Relaxed structures from a DFT study of Si on Sb's site at the Al core of the 30° Shockley partial in AlSb (F-43m)

They can include metastable forms and reference structures, such as a clean host or a free molecule. Learned potentials proposed many of the starting structures, and made any amorphous part.

The defect in the dipole's cell (Al288Sb287Si, charge -1), relaxed in r2SCAN:
576
Lattice="23.3494 -21.4254 1.0394 22.1577 21.4254 -0.9375 0 0 17.4789" pbc="T T T"
Sb 13.607 10.265 -0.408
Al 16.151 11.141 -0.264
Al 31.293 11.137 -0.33
Sb 18.731 6.686 -0.212
Sb 26.312 6.665 -0.178
Al 28.828 7.549 -0.239
Al 21.261 7.565 -0.176
Sb 21.229 10.239 -0.191
Sb 28.79 10.223 -0.242
Al 23.754 11.123 -0.186
Sb 16.177 13.82 -0.241
Al 18.714 14.702 -0.16
Al 26.27 14.688 -0.18
Sb 23.875 3.103 -0.09
Al 18.804 4.014 -0.138
Al 26.392 3.991 -0.119
Sb 23.752 13.799 -0.148
Sb 18.771 17.379 -0.078
Sb 26.295 17.365 -0.098
Al 24.009 0.43 0.04
Al 16.575 0.46 0.048
Al 21.311 18.282 -0.043
Sb 14.119 -0.486 0.137
Al 29.295 -3.124 0.238
Al 14.142 -3.168 0.3
Sb 34.458 -3.903 0.386
Al 11.684 -6.868 0.5
Al 34.458 -6.6 0.511
Sb 11.711 -4.237 0.508
Sb 9.134 -7.631 0.642
Al 6.639 -3.149 0.771
Al 37.015 -3.086 0.893
Sb 6.695 -0.455 0.931
Al 4.245 0.488 1.044
Sb 44.891 -0.462 1.163
Al 42.387 0.443 1.225
Sb 4.607 3.145 1.319
Sb 37.191 -0.419 1.365
Al 7.175 4.017 1.393
Sb 7.238 6.696 1.494
Al 37.576 4.072 1.613
Sb 37.618 6.737 1.655
Al 9.789 7.559 1.7
Sb 12.44 3.079 1.825
Sb 35.07 3.251 1.808
Al 32.586 7.615 1.804
Sb 32.567 10.277 1.831
Al 12.346 11.182 1.76
Sb 14.91 6.69 1.866
Sb 30.096 6.67 1.937
Sb 17.428 10.25 1.933
Sb 10.436 -0.668 1.997
Al 14.969 4.013 1.952
Al 30.167 3.99 1.999
Sb 22.528 6.671 2.018
Al 17.448 7.574 1.959
Al 25.05 7.554 2.007
Sb 25.013 10.228 1.995
Al 19.962 11.133 1.991
Al 27.531 11.111 1.952
Sb 19.974 13.81 2.028
Sb 27.519 13.784 1.986
Al 22.501 14.699 2.047
Sb 32.742 -0.46 2.118
Sb 20.079 3.115 2.07
Sb 27.658 3.101 2.07
Al 22.604 3.997 2.083
Sb 22.55 17.376 2.136
Al 25.074 18.282 2.114
Sb 25.31 -0.461 2.221
Al 20.243 0.446 2.245
Al 27.825 0.427 2.18
Sb 17.734 -0.448 2.293
Al 12.821 0.452 2.253
Sb 20.395 -18.3 2.393
Al 22.914 -17.391 2.357
Sb 22.989 -14.715 2.44
Al 22.995 -6.688 2.449
Sb 22.937 -4.014 2.376
Al 17.881 -3.121 2.405
Al 25.463 -3.132 2.38
Al 17.969 -13.808 2.505
Al 25.517 -13.821 2.451
Sb 17.976 -11.136 2.533
Sb 25.547 -11.144 2.482
Al 28.081 -10.255 2.529
Al 20.493 -10.248 2.483
Sb 20.472 -7.574 2.466
Sb 28.077 -7.579 2.499
Sb 15.379 -4.03 2.5
Sb 30.572 -4.009 2.48
Al 33.106 -3.086 2.517
Al 15.42 -6.706 2.55
Al 30.615 -6.686 2.577
Al 10.398 -3.283 2.619
Al 35.057 0.708 2.617
Sb 33.166 -11.172 2.688
Al 12.934 -10.29 2.675
Sb 12.92 -7.626 2.71
Sb 35.715 -7.551 2.738
Al 7.871 -6.756 2.841
Sb 7.883 -4.091 2.905
Al 38.264 -6.699 2.979
Al 8.16 0.461 3.001
Sb 38.319 -4.021 3.064
Al 40.878 -3.147 3.165
Sb 3.075 -0.46 3.236
Al 0.58 0.457 3.297
Sb 41.147 -0.476 3.396
Al 38.647 0.393 3.498
Sb 8.5 3.087 3.562
Sb 38.799 3.097 3.749
Al 11.077 3.919 3.943
Sb 11.074 6.621 3.916
Al 36.365 7.605 3.861
Al 33.87 4.171 4.005
Sb 33.828 6.813 3.996
Al 13.61 7.561 4.03
Sb 13.611 10.254 3.973
Al 31.308 11.137 4.036
Al 28.837 7.559 4.128
Sb 28.797 10.234 4.126
Al 16.151 11.14 4.109
Sb 16.172 13.822 4.14
Sb 16.256 3.118 4.179
Sb 31.428 3.098 4.177
Al 18.794 4.003 4.235
Al 26.394 3.992 4.25
Sb 18.724 6.678 4.16
Sb 26.321 6.667 4.189
Al 21.256 7.562 4.195
Sb 21.229 10.238 4.178
Al 23.755 11.126 4.184
Sb 23.763 13.805 4.22
Al 18.71 14.7 4.218
Al 26.284 14.697 4.188
Al 31.53 0.4 4.333
Sb 23.88 3.106 4.276
Sb 18.767 17.377 4.317
Sb 26.335 17.378 4.269
Al 21.3 18.28 4.338
Sb 21.542 -0.454 4.418
Sb 29.026 -0.465 4.415
Al 24.05 0.434 4.399
Al 16.41 0.453 4.445
Sb 24.161 -18.289 4.536
Al 19.141 -17.403 4.596
Al 26.697 -17.383 4.551
Sb 26.779 -14.707 4.64
Al 21.728 -13.823 4.634
Sb 24.262 -7.578 4.643
Sb 19.155 -4.017 4.586
Sb 26.739 -4.023 4.591
Al 21.67 -3.126 4.554
Al 29.27 -3.128 4.635
Sb 13.88 -0.467 4.563
Sb 19.211 -14.721 4.673
Al 29.319 -13.818 4.709
Sb 21.75 -11.144 4.666
Sb 29.36 -11.137 4.729
Al 16.719 -10.256 4.73
Al 24.275 -10.254 4.663
Sb 16.698 -7.585 4.719
Al 19.211 -6.69 4.653
Al 26.795 -6.696 4.672
Al 14.099 -3.137 4.674
Sb 14.213 -11.162 4.827
Al 31.903 -10.245 4.849
Sb 31.919 -7.552 4.792
Sb 34.48 -3.905 4.789
Al 11.624 -6.696 4.877
Al 34.457 -6.609 4.891
Sb 11.59 -3.998 4.892
Sb 9.128 -7.618 5.011
Al 6.703 -3.154 5.136
Sb 6.972 -0.471 5.242
Al 35.115 0.709 5.234
Al 37.064 -3.106 5.257
Al 4.44 0.456 5.375
Sb 44.816 -0.462 5.56
Al 42.315 0.446 5.637
Sb 37.432 -0.477 5.715
Sb 4.636 3.129 5.679
Al 7.193 4.008 5.744
Sb 7.248 6.69 5.852
Al 37.605 4.075 5.956
Sb 37.627 6.739 6.025
Sb 35.116 3.229 6.134
Al 9.795 7.558 6.065
Al 12.345 11.184 6.133
Sb 12.399 3.052 6.219
Sb 14.897 6.671 6.246
Al 32.58 7.624 6.207
Sb 32.564 10.284 6.214
Al 14.946 3.988 6.333
Al 30.157 3.994 6.348
Sb 30.09 6.674 6.309
Al 17.439 7.562 6.33
Sb 17.425 10.24 6.304
Al 27.53 11.107 6.321
Sb 20.085 3.115 6.436
Sb 27.649 3.101 6.442
Sb 22.53 6.671 6.385
Al 25.052 7.553 6.373
Sb 25.012 10.227 6.364
Al 19.96 11.126 6.361
Sb 19.978 13.803 6.397
Sb 27.514 13.779 6.361
Al 22.504 14.698 6.414
Sb 32.965 -0.4 6.48
Al 22.608 3.997 6.45
Sb 22.56 17.375 6.501
Al 25.083 18.286 6.471
Sb 17.763 -0.454 6.594
Sb 25.28 -0.465 6.615
Al 20.265 0.446 6.577
Al 27.785 0.427 6.591
Al 22.903 -17.39 6.732
Sb 20.381 -18.298 6.769
Sb 22.985 -14.712 6.812
Al 25.511 -13.812 6.824
Sb 20.47 -7.573 6.842
Al 22.993 -6.689 6.824
Sb 15.381 -4.037 6.84
Sb 22.935 -4.015 6.755
Al 17.882 -3.126 6.758
Al 25.462 -3.134 6.763
Al 12.665 0.433 6.806
Al 17.976 -13.805 6.873
Sb 17.978 -11.133 6.908
Sb 25.548 -11.135 6.852
Al 20.494 -10.247 6.857
Al 28.084 -10.246 6.904
Sb 28.087 -7.568 6.872
Al 15.426 -6.711 6.904
Sb 30.599 -3.987 6.853
Al 33.138 -3.05 6.92
Al 12.934 -10.295 7.01
Sb 12.924 -7.632 7.005
Al 30.628 -6.669 6.957
Sb 33.167 -11.173 7.059
Sb 35.709 -7.548 7.118
Al 7.865 -6.767 7.22
Al 10.371 -3.278 7.194
Sb 7.861 -4.105 7.311
Al 38.257 -6.694 7.362
Sb 38.3 -4.015 7.469
Sb 3.121 -0.453 7.53
Al 40.857 -3.137 7.553
Al 0.62 0.458 7.617
Al 8 0.489 7.557
Sb 10.369 -0.66 7.809
Sb 41.053 -0.459 7.82
Al 38.544 0.466 7.97
Sb 8.461 3.118 7.954
Sb 38.783 3.143 8.137
Al 36.361 7.611 8.229
Al 11.055 3.935 8.326
Al 33.868 4.051 8.35
Sb 11.065 6.634 8.291
Sb 13.606 10.264 8.349
Sb 33.852 6.725 8.353
Al 13.603 7.571 8.402
Al 31.293 11.138 8.409
Sb 16.277 3.117 8.546
Sb 31.398 3.114 8.54
Sb 18.731 6.686 8.529
Al 28.827 7.549 8.501
Sb 21.229 10.238 8.549
Sb 28.79 10.223 8.497
Al 16.151 11.138 8.478
Sb 16.177 13.816 8.509
Al 31.634 0.444 8.648
Sb 23.874 3.103 8.649
Al 18.803 4.014 8.601
Al 26.391 3.991 8.623
Sb 26.311 6.665 8.561
Al 21.261 7.564 8.564
Al 23.754 11.123 8.554
Sb 23.752 13.799 8.593
Al 18.714 14.701 8.584
Al 26.27 14.688 8.559
Sb 26.295 17.365 8.643
Sb 18.774 17.377 8.684
Al 21.313 18.281 8.705
Sb 21.493 -0.453 8.799
Sb 29.113 -0.458 8.754
Al 24.008 0.431 8.782
Al 16.575 0.46 8.787
Sb 24.171 -18.29 8.898
Al 26.707 -17.385 8.908
Al 21.652 -3.124 8.924
Sb 14.119 -0.486 8.876
Al 19.141 -17.397 8.977
Sb 19.211 -14.717 9.047
Sb 26.784 -14.709 9
Al 21.728 -13.82 9.007
Sb 21.755 -11.143 9.037
Al 24.279 -10.25 9.036
Sb 24.27 -7.574 9.013
Al 19.196 -6.688 9.024
Al 26.802 -6.687 9.043
Sb 19.135 -4.013 8.957
Sb 26.764 -4.011 8.964
Al 14.142 -3.168 9.039
Al 29.307 -3.125 9.024
Al 29.326 -13.827 9.072
Sb 29.362 -11.143 9.097
Al 16.706 -10.255 9.1
Sb 16.68 -7.581 9.092
Sb 14.19 -11.141 9.197
Al 31.901 -10.242 9.22
Sb 31.917 -7.551 9.171
Al 11.684 -6.868 9.239
Sb 11.711 -4.237 9.246
Sb 34.448 -3.902 9.205
Al 34.456 -6.6 9.277
Sb 9.134 -7.631 9.38
Al 6.639 -3.149 9.511
Al 37.015 -3.082 9.659
Sb 6.695 -0.455 9.671
Al 4.245 0.488 9.784
Sb 44.893 -0.462 9.906
Al 42.389 0.442 9.975
Sb 37.188 -0.415 10.107
Sb 4.607 3.145 10.059
Al 7.175 4.019 10.133
Sb 7.238 6.698 10.235
Al 37.576 4.069 10.36
Sb 37.618 6.735 10.396
Al 9.789 7.563 10.442
Sb 35.07 3.249 10.548
Al 32.586 7.615 10.544
Al 12.338 11.208 10.509
Sb 12.44 3.078 10.566
Sb 14.91 6.689 10.609
Sb 32.567 10.278 10.569
Sb 10.436 -0.668 10.736
Al 14.969 4.012 10.693
Al 30.166 3.994 10.744
Sb 30.095 6.673 10.677
Al 17.448 7.575 10.7
Al 25.05 7.554 10.746
Sb 25.013 10.229 10.735
Sb 17.427 10.251 10.676
Al 19.961 11.133 10.732
Al 27.531 11.112 10.69
Sb 27.52 13.785 10.726
Sb 20.079 3.115 10.809
Sb 27.657 3.101 10.81
Al 22.603 3.997 10.822
Sb 22.528 6.671 10.757
Sb 19.973 13.809 10.771
Al 22.5 14.698 10.788
Sb 32.761 -0.52 10.876
Al 27.827 0.426 10.927
Sb 22.553 17.375 10.881
Al 25.076 18.282 10.855
Sb 25.31 -0.461 10.961
Sb 17.733 -0.448 11.032
Al 20.242 0.446 10.984
Al 12.821 0.452 10.992
Sb 20.396 -18.301 11.137
Al 22.914 -17.391 11.098
Sb 22.934 -4.014 11.115
Al 17.88 -3.122 11.143
Al 25.461 -3.132 11.123
Sb 22.99 -14.715 11.181
Al 17.969 -13.808 11.246
Al 25.517 -13.82 11.191
Sb 25.549 -11.143 11.222
Al 20.492 -10.248 11.223
Sb 20.471 -7.575 11.205
Sb 28.081 -7.575 11.241
Al 22.993 -6.688 11.189
Sb 15.378 -4.03 11.238
Sb 30.63 -3.998 11.239
Sb 17.976 -11.136 11.273
Al 28.082 -10.251 11.272
Al 15.42 -6.706 11.289
Al 30.616 -6.671 11.339
Sb 33.166 -11.168 11.432
Al 12.934 -10.29 11.414
Sb 12.92 -7.626 11.449
Al 10.398 -3.282 11.358
Al 35.045 0.708 11.364
Sb 35.694 -7.526 11.512
Al 33.22 -3.143 11.47
Al 7.872 -6.756 11.58
Sb 7.884 -4.091 11.644
Al 38.246 -6.686 11.716
Al 8.16 0.462 11.741
Sb 38.284 -4.015 11.839
Al 40.847 -3.15 11.916
Sb 3.076 -0.46 11.976
Al 0.581 0.458 12.04
Sb 41.138 -0.479 12.138
Al 38.631 0.377 12.257
Sb 8.5 3.088 12.302
Sb 38.795 3.087 12.495
Al 36.365 7.607 12.6
Al 11.077 3.921 12.682
Al 33.867 4.171 12.743
Sb 11.074 6.624 12.656
Sb 33.828 6.813 12.734
Sb 13.608 10.261 12.712
Al 13.608 7.568 12.769
Al 31.308 11.137 12.775
Al 16.146 11.15 12.848
Sb 16.257 3.116 12.918
Sb 31.428 3.095 12.912
Sb 18.724 6.678 12.9
Sb 26.321 6.669 12.928
Al 21.256 7.562 12.935
Al 28.836 7.562 12.867
Sb 21.23 10.237 12.918
Sb 28.797 10.236 12.865
Al 23.755 11.126 12.924
Sb 16.16 13.83 12.879
Al 26.285 14.696 12.928
Sb 23.879 3.106 13.015
Al 18.794 4.004 12.975
Al 26.393 3.993 12.988
Sb 23.764 13.804 12.96
Al 18.699 14.701 12.957
Sb 26.338 17.377 13.009
Al 24.048 0.435 13.137
Al 31.544 0.393 13.063
Sb 18.759 17.377 13.056
Al 21.293 18.28 13.077
Sb 21.541 -0.454 13.157
Sb 29.034 -0.471 13.152
Al 16.41 0.452 13.185
Sb 24.162 -18.289 13.277
Al 19.135 -17.407 13.338
Al 26.698 -17.38 13.291
Sb 19.153 -4.018 13.325
Sb 26.741 -4.022 13.328
Al 21.666 -3.126 13.292
Sb 13.879 -0.467 13.302
Sb 19.21 -14.724 13.413
Sb 26.782 -14.703 13.38
Al 21.726 -13.824 13.374
Al 29.322 -13.809 13.448
Sb 21.749 -11.146 13.405
Al 24.274 -10.254 13.403
Sb 24.26 -7.579 13.382
Al 19.21 -6.691 13.392
Al 26.792 -6.695 13.41
Al 14.099 -3.138 13.413
Al 29.279 -3.139 13.37
Sb 29.369 -11.127 13.468
Al 16.719 -10.256 13.469
Sb 16.697 -7.585 13.458
Sb 31.957 -7.523 13.529
Si 34.476 -3.91 13.538
Sb 14.213 -11.161 13.566
Al 31.909 -10.212 13.588
Al 11.625 -6.696 13.616
Al 34.456 -6.393 13.62
Sb 11.59 -3.998 13.631
Sb 9.129 -7.618 13.75
Al 6.705 -3.154 13.876
Al 36.839 -3.162 13.974
Sb 6.973 -0.471 13.981
Al 35.116 0.71 13.981
Al 4.442 0.457 14.115
Sb 44.812 -0.462 14.3
Al 42.309 0.443 14.377
Sb 4.637 3.131 14.418
Sb 37.405 -0.526 14.451
Al 7.194 4.011 14.483
Sb 7.249 6.693 14.59
Al 37.601 4.078 14.695
Sb 37.626 6.741 14.764
Al 9.796 7.565 14.802
Sb 35.113 3.232 14.872
Al 32.58 7.625 14.946
Al 12.34 11.215 14.862
Sb 12.4 3.053 14.958
Sb 14.898 6.671 14.981
Sb 30.089 6.677 15.046
Sb 17.424 10.243 15.04
Sb 32.564 10.285 14.953
Al 14.946 3.988 15.071
Al 30.156 3.998 15.079
Sb 22.53 6.671 15.125
Al 17.439 7.565 15.069
Al 25.052 7.553 15.113
Sb 25.012 10.227 15.104
Al 19.959 11.127 15.1
Al 27.53 11.108 15.062
Sb 19.976 13.804 15.133
Sb 27.514 13.779 15.101
Sb 32.97 -0.432 15.197
Sb 20.085 3.115 15.176
Sb 27.649 3.102 15.179
Al 22.608 3.998 15.19
Al 22.503 14.697 15.152
Sb 22.561 17.375 15.236
Al 25.084 18.286 15.209
Sb 17.763 -0.454 15.334
Al 20.265 0.446 15.317
Al 27.784 0.426 15.319
Sb 25.279 -0.464 15.352
Sb 20.379 -18.301 15.509
Al 22.901 -17.39 15.471
Sb 22.931 -4.016 15.492
Al 17.882 -3.126 15.498
Al 25.456 -3.135 15.494
Al 33.217 -3.115 15.469
Al 12.666 0.434 15.545
Sb 22.984 -14.713 15.551
Al 17.975 -13.804 15.612
Al 25.511 -13.812 15.562
Sb 17.978 -11.133 15.647
Sb 25.549 -11.136 15.591
Al 20.494 -10.247 15.596
Al 28.084 -10.244 15.639
Sb 20.469 -7.574 15.582
Sb 28.089 -7.567 15.608
Al 15.426 -6.711 15.644
Al 22.991 -6.689 15.562
Sb 15.38 -4.036 15.58
Sb 30.627 -3.979 15.576
Al 12.934 -10.294 15.749
Sb 12.924 -7.631 15.744
Al 30.627 -6.657 15.672
Sb 33.17 -11.166 15.792
Sb 35.694 -7.519 15.817
Al 10.372 -3.278 15.934
Al 7.866 -6.767 15.959
Al 38.237 -6.678 16.101
Sb 7.862 -4.106 16.051
Sb 38.261 -3.999 16.158
Al 40.823 -3.137 16.277
Sb 3.121 -0.453 16.268
Al 8.001 0.49 16.296
Al 0.619 0.458 16.353
Sb 10.369 -0.66 16.549
Sb 41.039 -0.46 16.556
Al 38.523 0.457 16.682
Sb 8.462 3.118 16.692
Sb 38.778 3.136 16.872
Sb 11.065 6.635 17.027
Al 36.361 7.613 16.967
Al 11.055 3.936 17.064
Al 33.868 4.051 17.085
Sb 33.851 6.726 17.094
Al 13.604 7.572 17.136
Al 31.627 0.447 17.335
Sb 16.278 3.117 17.285
Sb 31.396 3.117 17.269
Sb 21.494 -0.453 17.539
Sb 29.108 -0.456 17.484
Sb 24.172 -18.29 17.636
Al 26.708 -17.385 17.646
Al 19.135 -17.4 17.714
Sb 26.784 -14.709 17.739
Al 21.727 -13.822 17.745
Sb 19.136 -4.013 17.697
Sb 26.756 -4.013 17.694
Al 21.652 -3.124 17.663
Sb 19.209 -14.719 17.785
Al 29.326 -13.827 17.81
Sb 21.754 -11.144 17.775
Sb 29.363 -11.143 17.834
Al 16.706 -10.255 17.84
Al 24.278 -10.251 17.773
Sb 16.681 -7.581 17.832
Sb 24.269 -7.575 17.751
Al 19.196 -6.688 17.764
Al 26.8 -6.688 17.775
Sb 14.19 -11.14 17.936
Sb 31.918 -7.55 17.893
Al 31.902 -10.241 17.953
